Calculated properties

triclinic Hf8O15 (P1) was studied in r²SCAN, where its shear modulus equals 111 GPa and its Young's modulus equals 283 GPa. Within GGA-PBEsol, moganite (silica) is found to have a shear modulus of 25 GPa and a Young's modulus of 52 GPa. When SiO2 (amorphous, vitreous) is measured, the shear modulus is 31 GPa (298 K) and the Young's modulus is 73 GPa (298 K). Within r²SCAN+rVV10, tetragonal LiMgBeInTe4 (I-4) is found to have a shear modulus of 17 GPa and a Young's modulus of 44 GPa. cubic ScVRu2 (Fm-3m) was studied in r²SCAN, where its shear modulus equals 95 GPa and its Young's modulus equals 247 GPa. Within GGA-PBEsol, Hf2SnN MAX phase is found to have a shear modulus of 86 GPa and a Young's modulus of 219 GPa. monoclinic Tl2HgCdInTa3O14 (C2/c) was studied in GGA-PBEsol, where its shear modulus equals 62 GPa and its Young's modulus equals 163 GPa. hexagonal NaHf3N4 (P6_3/mmc) was studied in r²SCAN, where its shear modulus equals 106 GPa and its Young's modulus equals 261 GPa. Within r²SCAN, hexagonal manganese disilicide (MnSi2) (P6_222) is found to have a shear modulus of 114 GPa and a Young's modulus of 289 GPa. Within r²SCAN, tetragonal Cu2Cd5GaS8 (P-42m) is found to have a shear modulus of 18 GPa and a Young's modulus of 50 GPa. Within r²SCAN, W5ReC6 (P-62m) is found to have a shear modulus of 313 GPa and a Young's modulus of 749 GPa. monoclinic Ta2VO3(AsO4)3 (Cc) was studied in r²SCAN+D4, where its shear modulus equals 47 GPa and its Young's modulus equals 115 GPa. Within r²SCAN, WCoP (P-62m) is found to have a shear modulus of 140 GPa and a Young's modulus of 362 GPa. Within r²SCAN, Na2Tl5Ag3Mg2Hg2S14 (P21) is found to have a shear modulus of 12 GPa and a Young's modulus of 34 GPa. Within r²SCAN, cubic VCoPo (F-43m) is found to have a shear modulus of 37 GPa and a Young's modulus of 95 GPa. triclinic Al4Nb3O14 (P-1) was studied in r²SCAN, where its shear modulus equals 94 GPa and its Young's modulus equals 241 GPa. Within r²SCAN, rhombohedral Fe6Ni7Al14 (R-3) is found to have a shear modulus of 104 GPa and a Young's modulus of 246 GPa. Within r²SCAN+rVV10, Ba4PtSe3 (I4/mmm) is found to have a shear modulus of 23 GPa and a Young's modulus of 58 GPa. Within r²SCAN, tetragonal V5B2HSe (I4/mcm) is found to have a shear modulus of 156 GPa and a Young's modulus of 382 GPa. Within r²SCAN+rVV10, orthorhombic SnGeSe2 (Pmc2_1) is found to have a shear modulus of 21 GPa and a Young's modulus of 50 GPa. Within r²SCAN+rVV10, rhombohedral CsLa2ThSb2Te2 (R-3m) is found to have a shear modulus of 23 GPa and a Young's modulus of 58 GPa. Ni2Cu4Zn5Ga2 (R-3m) was studied in r²SCAN, where its shear modulus equals 54 GPa and its Young's modulus equals 143 GPa. triclinic GdGaAl22Ge6O48 (P1) was studied in r²SCAN, where its shear modulus equals 102 GPa and its Young's modulus equals 259 GPa. Within r²SCAN, CeNbO4 (C2/c) is found to have a shear modulus of 47 GPa and a Young's modulus of 125 GPa. Within r²SCAN+rVV10, orthorhombic MgZnGa2Al2Te2Se6 (Cmm2) is found to have a shear modulus of 23 GPa and a Young's modulus of 59 GPa.